DFT results

Task: estimate the RPBE at r2SCAN's lattice result for Li in an interstitial position neighboring a B substitutional on Si in α-quartz SiO2 (0 charge state, C1 symmetry, close to C2).
Answer: mean distance from B to 2 O neighbours (for the defect's B) 1.449 Å